DFT results

Task: estimate the DFT (LDA) result for AlRh7 in Fm-3m, #225 (-2.25% equibiaxial strain in (001), other strain components zero).
Answer: density of states N(E) averaged over approximately EF ± 0.2 eV 0.925 states/eV per atom

Task: estimate the DFT-HSE06 result for Ca4ClSbSe2 in I4/mmm, #139 (constrained to the Ca4AsSe2Cl lattice).
Answer: computed Eg (direct) 1.868 eV, GH 31.71 GPa, VRH-averaged elastic modulus E 79.21 GPa, elastic stiffness constant C11 134.8 GPa, elastic stiffness constant C12 20.98 GPa and elastic stiffness constant C13 19.66 GPa